Simulation summary

near-interface Si dangling-bond defect backed by one N and two C at nitrided SiO₂ on 4H-SiC(112̄0), 0.6 Å into the 4H-SiC from interface 2, total charge +1, reaction: Si-H + H in a bond of the channel → bare Si + H2 by DFT (r2SCAN) (remark: one path at one site in one model; the bonds that change differ from those named; the same calculation in HSE06 missed its lab check) → forward barrier height 0.94 eV, Ea,rev 1.02 eV, energy difference between final and initial states, E_f − Ei -0.09 eV